Simulation summary

Crystal  Symmetry  Case  Method  Result
TiNb2N3  C2/m  Immm order  PET-MAD-S 1.6 (machine-learned potential)  atomic volume 10.3 Å³/atom
MgSeO₄  Cmcm, orthorhombic  -  HSE  calculated band-gap energy 5.18 eV